DFT results

| Compound | System | Method | Remark | Gallium-71 quadrupolar coupling C_Q [MHz] |
|---|---|---|---|---|
| amorphous InGaZnO4 of low density (4.75 g/cm³) | Ga atom (bonded to 4 O; 3.88 Å from the defect) at an O vacancy holding one H (charge +1; as H on metal; the missing O was bonded to 2 In and 1 Ga; nearest metals Ga at 1.7 Å, In at 2.0 Å, In at 2.4 Å, Ga at 3.3 Å and Zn at 3.8 Å) | LAK on r2SCAN geometries | such values missed their lab check; a learned potential made the glass | 22.1 |